Calculated properties

When InAg$_{2}$ (#194) is calculated with RPBE (remark: doubtful: it includes the strain energy of another functional's geometry), the enthalpy of formation is 0.05 eV atom⁻¹. When Pd5CuSn2 (Pmm2) is calculated with DFT (PBE), the enthalpy of formation is -0.43 eV atom⁻¹. When Ag3Bi (P-6m2) is calculated with DFT (PBEsol), the enthalpy of formation is 0.20 eV atom⁻¹. We ran WC on TiSn3S8 (R-3m) (remark: doubtful: it includes the strain energy of another functional's geometry) and found that its enthalpy of formation is -0.74 eV atom⁻¹. We ran DFT (PBEsol) on ThP2C (R-3m) and found that its enthalpy of formation is -0.07 eV atom⁻¹. When europium orthovanadate (#141) is calculated with r2SCAN meta-GGA (remark: doubtful: it includes the strain energy of another functional's geometry), the enthalpy of formation is -3.00 eV atom⁻¹. We ran SevenNet-l3i5 (machine-learned potential) on ordered HgS$_{0.75}$Se$_{0.25}$ (#12) and found that its enthalpy of formation is 0.01 eV atom⁻¹. We ran DFT (PBEsol) on In4GaPAs4 (I-4m2) and found that its enthalpy of formation is -0.21 eV atom⁻¹. When Nb$_{2}$InAsS$_{4}$ (#164) is calculated with DFT (PBE), the enthalpy of formation is -0.80 eV atom⁻¹. We ran PBE+U on Ir$_{2}$GdP$_{2}$ (#154) and found that its enthalpy of formation is -0.91 eV atom⁻¹. We ran DFT-LDA on Ni3Pb2S2 (R-3m) and found that its enthalpy of formation is -0.41 eV atom⁻¹. We ran MACE-MPA-0 (machine-learned potential) on GaInLu$_{2}$O$_{6}$ (#187) and found that its enthalpy of formation is -2.84 eV atom⁻¹. When GeF2 (P212121) is calculated with DFT-LDA (remark: doubtful: it includes the strain energy of another functional's geometry), the enthalpy of formation is -2.22 eV atom⁻¹. Experimentally, it has a formation enthalpy of -157.3 kcal/mol, or -2.274 eV/atom (single crystal, 298 K, fluorine bomb calorimetry). We ran PBE+D3(BJ) on In$_{4}$PAs$_{2}$Sb (#38) and found that its enthalpy of formation is -0.11 eV atom⁻¹. We ran LAK on BeLiSb (#186) and found that its enthalpy of formation is -0.22 eV atom⁻¹. When TaIrSi (Pnma) is calculated with optB88-vdW, the enthalpy of formation is -0.73 eV atom⁻¹.